Computed values

Q: What does DFT (PBEsol) give for Heusler ZrNi2In(110) (t_film = 4.4 Å)?
A: The work function is 4.05 eV.

Task: estimate the DFT (PBEsol) result for the (100) surface of HfPd5Cu2 in I4/mmm (8.0 Å film).
Answer: work function 4.64 eV